Computed values

We ran r2SCAN+rVV10 on Pb₂SSe (space group R3̄m, No. 166) (remark: without LO-TO splitting) and found that its ω_max(Γ) is 194 cm-1.

We ran hybrid DFT (HSE06) on AlSc₃N₄ (space group Pmmm, No. 47) and found that its computed VBM–CBM gap is 1.33 eV.